compound & space group & case & theory & remark & result \\
\hline
interstitially incorporated Hf in amorphous Ti$_{35}$Al$_{15}$N$_{50}$ & - & relaxation started from the biggest holes in the network, averaged over sites & RPBE on r²SCAN geometries & the same calculation in r2SCAN missed its lab check; a learned potential made the glass; other atoms move most in some hops; an estimate, as the glass settled further at some sites; single hops understate the barrier to diffusion & saddle-point solution energy of the lowest-barrier hop vs. bulk Hf 1.13 eV \\
reaction MoCl$_5$* → MoCl$_4$* + Cl* on Si-terminated tetragonal MoSi$_2$(112) precovered with 6.5 CH$_3$ per nm² & - & slab cell with a surface area of 1.24 nm² & harmonic transition-state theory on optB88-vdW//rev-vdW-DF2 & the same calculation in rev-vdW-DF2 missed its lab check on clean surfaces' barriers; the surface itself rearranges; includes a transfer of charge that depends on the cell, and is probably overstated; it may split as it lands; the layer has a lower arrangement that the search missed; may include a further rebuilding of the surface; may be too fast, as any rise to the separated fragments isn't counted & log₁₀ of the forward rate constant k$_f$ (s⁻¹) at 200 °C 7.4; log₁₀ of the forward rate constant k$_f$ (s⁻¹) at 300 °C 8.4; log₁₀ of the forward rate constant k$_f$ (s⁻¹) at 400 °C 9.0 \\
amorphous InGaZnO$_4$ quenched at 3 K/ps & - & Ga atom (bonded to 4 O; 3.19 Å from the defect) at an O vacancy holding one H (charge -1; as H on metal; the missing O was bonded to 1 In, 1 Ga and 1 Zn; nearest metals Ga at 1.6 Å, In at 1.9 Å, Zn at 1.9 Å, Ga at 3.2 Å and In at 3.5 Å) & LAK on r²SCAN geometries & such values missed their lab check; a learned potential made the glass; metals trap two of the electrons, and in HSE06 such forms are almost never as stable as charge +1; includes a lasting rearrangement of the glass & C_Q(⁷¹Ga) 16.0 MHz \\
hydroxylated anatase TiO$_2$(001) at a terminal OH coverage of 4.7 nm⁻² & - & Hf atom (bonded to 4 N, and to 2 O of the surface) of intact adsorbed Hf(NMe2)4, adsorbate coverage of 0.78 per nm² & PBEsol ΔSCF on r²SCAN+rVV10 geometries & not checked against measurements; the real surface's full reconstruction is left out; at best metastable, as a reacted form is lower; less sure for a transition metal in a compound & Hf 4f7/2 BE shift vs. Hf coordinated by 4 N in a free TDMAH molecule 1.12 eV \\
interstitial Mg in amorphous SiOCN containing 11% H & - & ground-state site in each structural model, averaged over models & DD-PBE0 on r²SCAN geometries & not checked against measurements; the glass is a bond-switching model & transition level ε(2+/0) measured from the VBM 3.60 eV \\
zinc-blende GaP & F-43m & interstitial B & HSE & a lower state may be missing; this method missed its lab check & transition level ε(+/-) measured from the VBM 1.46 eV; transition level ε(+/-) measured down from the CBM 0.80 eV \\
otherwise H-covered 3C-SiC(001)-2×1 & - & reaction PH2* → PH* + H* (decomposition of an adsorbed fragment; the group's H moves to a surface Si atom that is bonded to its site) at the two atoms of one dimer (Si-PH2 and bare Si), 1.52 nm² cell & r²SCAN+rVV10 & the reference surface relaxed to a lower form & new H-Si bond length in the product 1.48 Å \\
alpha-Al2O3 & R-3c & Mn on Al's site, charge 0, spin 2, about C1 symmetry, nucleus: O with 3 Al at 1.87 to 2.00 Å and 1 Mn at 1.88 Å, 1.88 Å from the atom with the most spin & DD-PBE0 on HSE06 geometries & the sign means little, as η is near 1 & nuclear quadrupole coupling constant of ¹⁷O 2.89 MHz \\
amorphous In-Zn oxide (In:Zn = 1:3) & - & O atom (bonded to 2 In and 1 Zn; to 2 In and 2 Zn without the defect; 1.64 Å from the defect) at interstitial H (charge +1; as a hydroxyl; nearest metals Zn at 2.2 Å, Zn at 2.5 Å, In at 2.7 Å, In at 2.8 Å and Zn at 2.8 Å) & LAK on r²SCAN geometries & such values missed their lab check; a learned potential made the glass & C_Q (e²qQ/h) of ¹⁷O 2.75 MHz \\
out-diffusion of sulfur at the (110) face of niobium & - & 1.6 sulfur atoms per square nanometer, reaching the best surface site from the best buried site no deeper than 2.15 Å & RPBE + harmonic transition-state theory on rescaled rev-vdW-DF2 geometries and vibrations & not checked against measurements; a host atom moved far off its site & log10 of the rate coefficient in 1/s at 200 °C 11.0; log10 of the rate coefficient in 1/s at 300 °C 11.4; log10 of the rate coefficient in 1/s at 400 °C 11.7 \\
amorphous In-Ga mixed oxide with a molar In-to-Ga ratio of 1:5 & - & 17 non-hydroxyl O atoms (those within 4 Å of the defect) at interstitial H (charge +1; as a hydroxyl; nearest metals Ga at 2.3 Å, Ga at 2.6 Å, Ga at 2.8 Å, Ga at 2.8 Å and Ga at 2.8 Å) & r²SCAN & not checked against measurements; a learned potential made the glass; without the cell's charged background, about 0.2 eV higher per unit of positive charge & average O 1s XPS binding-energy shift (initial-state approximation, referenced to the same atoms without the defect) 0.17 eV \\
wurtzite Zn0.67Mg0.33O with Ca on 8.33% of the cation sites & - & stress-free, one quasi-random Zn28Mg16Ca4O48 cell, lowest unconstrained path found for polarization reversal in 48 formula units & LDA & not checked against measurements; its saddle is one of uniform reversal & transition-state energy for polarization switching, relative to the initial polar state 40.0 meV per formula unit \\